With RPBE//rev-vdW-DF2, we obtain for the Ta(NH2)(HF)F adsorbate on an ε-TaN(10-11) slab with N termination (remark: the same calculation in rev-vdW-DF2 missed its lab check) a formation energy referenced to solid Ta and gas-phase HF, NH3 and H2 of -2.67 eV.
Calculations on the reaction N(surface) + 3 HF(g) → 3 F(surface) + NH3(g) on reconstructed bare β-Si3N4(0001) after substitution of F for N (2.0 N sites per nm², 3 F per site) (A = 1.50 nm² per surface cell) with RPBE//r2SCAN+rVV10 (remark: not checked against measurements; a rebuilt layer, which a real surface needn't reach; its edge-sharing tetrahedra may be unusually reactive) yield an avg. reaction energy, zero to current coverage of -8.09 eV and a mean energy of reaction for raising the coverage from 1.3 per nm² to this value of -8.85 eV.
Calculations on acetic acid adsorbed on aminated monoclinic HfO2(001), with 3.8 bridging NH2 and 3.8 bridging OH per nm² (coverage 0.95 per nm², intact) with RPBE-D3//r2SCAN+rVV10 (remark: not checked against measurements; the surface is metastable, as it has a lower form; at best metastable, as a reacted form is lower in r2SCAN+rVV10; a bond of the surface opens) yield an E_ads (negative for stable adsorption) of -0.61 eV.
With rev-vdW-DF2, we obtain for PH(ads) → H(ads) + P(ads) on δ-Ni2Si(100) (Ni-terminated, cell axes b < a < c) a P-H separation at the saddle point for the dissociating bond of 1.93 Å, an absolute value of the transition-state imaginary frequency, frozen slab of 329 1/cm, a Bader charge on the adsorbate in the transition state (net) of -0.40 e and a change in forward activation energy on including zero-point energy of -0.08 eV.
With RPBE//rev-vdW-DF2, we obtain for the reaction Cu(CH3CH(CH2)CH3)* + H* → Cu* + CH3CH(CH3)CH3* on Al-terminated θ-CuAl2(001) (remark: this method puts whole depositions too far uphill; the surface itself rearranges) a reaction energy at infinite separation of the adsorbed species of -0.44 eV.
Calculations on Na replacing Ga in gallium monoarsenide (-2 charge state, 1 × 10²⁰ defects per cm³, excluding phonon scattering by free carriers) with PBEsol (partly with r2SCAN force constants) + T-matrix and Boltzmann transport (remark: the same calculation in r2SCAN missed its lab check on dopants that give free carriers; the defect's scattering is probably a little low; rough, as an atom is too loosely held to be harmonic) yield a κ_lat at 300 K with the defect modeled as a pure force-constant perturbation of 15.7 W m-1 K-1.
With rev-vdW-DF2, we obtain for an overlayer of NH on Al-terminated Al3Ta(110) (lateral cell area: 1.4 nm²) (remark: not checked against measurements; lies above a mixture of thinner and denser layers in rev-vdW-DF2) an adsorbate formation energy averaged over the layer, 6.5 nm⁻², with chemical potentials set by NH3(g) and H2(g) of -0.66 eV.
Calculations on the reaction Ru(EtCp)2 → C14H17Ru* + H* (by C-H scission; Ru(EtCp)2 = bis(ethylcyclopentadienyl)ruthenium) at a full inhibitor layer of acetic acid (bound by AcOH + OH* → C2H3O2* + H2O; 5.7 per nm²) on native cobalt oxide, modelled as wurtzite CoO(0001) with 5.7 bridging OH/nm² (slab cell with a surface area of 1.40 nm²) with r2SCAN+rVV10 yield a q_Bader of the reacting O atom at the transition state of -1.25 e, a q_Bader of the reacting Co atom at the transition state of 1.19 e, a q_Bader of the reacting C atom at the transition state of -0.36 e and a q_Bader of the reacting H atom at the transition state of 0.44 e.
With rev-vdW-DF2//r2SCAN+rVV10, we obtain for InMe3 adsorbed on Si(100)-(2×1), with one H on each dimer atom (coverage 0.85 per nm², reacted: split into InCH3 (on Si) and 2 × CH3 (on Si), 2 In-C bonds opened) (remark: not checked against measurements; other products may be lower) a ΔE_ads, reactive, from the gas phase (exothermic < 0) of -1.36 eV.
Calculations on an ordered alloy with Be on 1 of 8 Ga sites in GaN [P63mc] (wurtzite structure, neutral Ga7BeN8 cell of symmetry P3m1, in tension along [0001], other stresses relaxed) with RPBE (remark: past the peak, where the crystal may have given way) yield a true stress in tension at 8.8% strain of 16.5 GPa.
Calculations on Sc replacing Si in low quartz (silicon(IV) oxide) (charge +1, spin 1, about C1 symmetry, nucleus: Sc with 5 O at 1.85 to 2.32 Å, part of the defect, 3.27 Å from the atom with the most spin) with r2SCAN on HSE06 geometries (remark: a lower, rearranged state exists) yield a local spin population from Voronoi analysis of -0.016 electrons.
Calculations on a freestanding (11-20)-oriented α-Al2O3 (corundum structure, R-3c) film 2 cation layers thick (indexed with a = 4.8 Å, b = 4.8 Å, c = 13.0 Å, no adsorbates) with HSE06 on r2SCAN+rVV10 geometries (remark: not checked against measurements; it may have no barrier to the lower form; only metastable; the k-mesh can miss a band edge) yield an average bulk-based EA of the two surfaces of 1.00 eV.
Calculations on CH3Br on the (110) surface of molybdenum with RPBE//rev-vdW-DF2 (remark: the same calculation in rev-vdW-DF2 missed its lab check on binding energies) yield a G_ads (harmonic), 10 Pa, 200 °C of 0.87 eV, a G_ads (harmonic), 10 Pa, 300 °C of 1.09 eV and a G_ads (harmonic), 10 Pa, 400 °C of 1.31 eV.
With optB88-vdW//r2SCAN+rVV10, we obtain for the reaction MoCl5 → MoCl4* + Cl* at a full inhibitor layer of butylphosphonic acid (bound by BuPO3H2 → PC4H10O3* + ½ H2; 5.7 per nm²), less one molecule per cell, on bare (0001) face of ruthenium (slab cell with a surface area of 1.57 nm²) (remark: not checked against measurements; from a constrained structure, not a true saddle; includes a rearrangement of the surface; other bonds change too; the inhibitors move aside, over an unknown barrier; the reference layer relaxed to a lower form; the top may be a constrained point on the way into the layer) a ΔE‡ relative to the separated reactants of 0.48 eV and an ETS(inhibited) − ETS(uninhibited), each at its best site of 5.44 eV.
With ωB97M(2)//PBE0-D3(BJ), we obtain for the gas-phase reaction Ge(OiPr)4 + H2O → Ge(OH)(OiPr)3 + iPrOH (remark: not checked against measurements) a ΔrH(298 K) of 8.9 kJ mol⁻¹.
With transition-state theory on rev-vdW-DF2//r2SCAN+rVV10 (no better than guessing on published processes), we obtain for the initial uptake of tetrakis(dimethylamido)hafnium after the inhibitor acetylacetone (enol) (100 Pa; a layer with a one-molecule gap in each cell wherever it stays) on bare W(110) versus amorphous Si3N4 with 4.3 NH2 and 4.3 NH per nm² (precursor at 10 Pa) (remark: this method missed its lab check on sticking probabilities; first steps on ideal surfaces, not a film's selectivity; one patch of a glass that a learned potential made; the slab has a lower form; this approach missed its lab check on selectivity; uptake on W(110) is rough) a log10[uptake rate on W(110) / uptake rate on Si3N4] at 150 °C of -2.1, a log10[uptake rate on W(110) / uptake rate on Si3N4] at 250 °C of -1.7 and a log10[uptake rate on W(110) / uptake rate on Si3N4] at 350 °C of -1.5.